Computed values

amorphous Ga-Zn oxide (Ga:Zn = 1:5), Zn atom (bonded to 5 O; to 4 O without the defect; 3.55 Å from the defect) at an O vacancy (charge +2; the missing O was bonded to 1 Ga and 3 Zn; nearest metals Zn at 2.3 Å, Zn at 2.4 Å, Ga at 2.7 Å, Zn at 2.7 Å and Zn at 3.2 Å)
functional: DFT-r2SCAN
remark: not checked against measurements; a learned potential made the glass; without the cell's charged background, about 0.2 eV higher per unit of positive charge; with the core hole its sign may differ
initial-state Zn 1s core-level shift (CLS) from the mean Zn binding energy in the defect-free film: -0.09 eV
initial-state ΔBE(Zn 1s) vs. the same atom without the defect: 0.30 eV

IGZO in P2/m, Zn vacancy complexed with Al incorporated on the Zn sublattice, Ga and Zn ordered in rows, charge 0, spin 1/2, about C1 symmetry, nucleus: Al with 5 O at 1.81 to 1.98 Å, part of the defect, 4.08 Å from the atom with the most spin
functional: r2SCAN on HSE06 geometries
remark: this charge is never the stable one; the isotropic part lacks core polarization
²⁷Al Fermi contact coupling A_iso: -0.21 MHz
²⁷Al dipolar hyperfine coupling b (A∥ = a_iso + 2b): 0.23 MHz

the gas-phase reaction Ta(iBu)Cl4 → TaCl4 + iBu
functional: PBE0-D3(BJ)
Ta-C bond distance to the departing ligand in the reactant complex: 2.133 Å
total WMBO to the leaving ligand: 0.92
relaxed bond force constant k_relaxed for the bond that dissociates: 190 N/m
q_Bader(leaving ligand) in the reactant: -0.31 e
bond snapping energy (electronic, unrelaxed fragments): 328 kJ mol⁻¹

amorphous indium gallium zinc oxide with an atomic ratio of In:Ga:Zn = 4:1:1, In atom (bonded to 6 O; 3.84 Å from the defect) at an O vacancy holding one H (charge -1; as H on metal; the missing O was bonded to 3 In and 1 Zn; nearest metals Zn at 1.6 Å, In at 2.1 Å, In at 2.2 Å, In at 3.6 Å and In at 3.7 Å)
functional: DFT-r2SCAN
remark: not checked against measurements; a learned potential made the glass; it may ionize in a larger cell; metals trap two of the electrons, and in HSE06 such forms are almost never as stable as charge +1; includes a lasting rearrangement of the glass; without the cell's charged background, about 0.2 eV higher per unit of positive charge; with the core hole its sign may differ
initial-state In 1s core-level shift (CLS) from the mean In binding energy in the defect-free film: -0.10 eV
initial-state ΔBE(In 1s) vs. the same atom without the defect: 0.13 eV